DFT results

DFT (PBEsol) predicts that NpPd2Ge2 (P4/nmm) has a net magnetization of 0.00 μB per atom.